First-principles data

* thermal ALD of iridium on Ir(111) with IrCl3 as the precursor, followed by O2 and then NH3, doses: 10 Pa for 2 s then 100 Pa for 10 s then 100 Pa for 10 s, with 5 s purges: a mean-field microkinetic model on r2SCAN+rVV10//rev-vdW-DF2 (worse than guessing on published processes) (remark: this model missed its lab check; no growth of Ir; that may be false, as this functional puts deposition too far uphill; not yet steady) net Ir growth per cycle (100 °C) 0.0054 atoms/nm²